Crystal  Case  Functional  Remark  Decades of uptake selectivity, TiN(100) over Si3N4, at 150 °C  Decades of uptake selectivity, TiN(100) over Si3N4, at 250 °C
bare TiN(100) versus amorphous Si3N4 with 4.3 NH2 and 4.3 NH per nm²  initial uptake of RuO4 after the inhibitor ethanol (100 Pa; a full layer wherever it stays), precursor at 10 Pa  transition-state theory on rev-vdW-DF2//r2SCAN+rVV10 (no better than guessing on published processes)  this method missed its lab check on sticking probabilities; first steps on ideal surfaces, not a film's selectivity; one patch of a glass that a learned potential made; the slab has a lower form; this approach missed its lab check on selectivity; uptake on Si3N4 is rough; uptake on TiN(100) is rough  9.5  9.0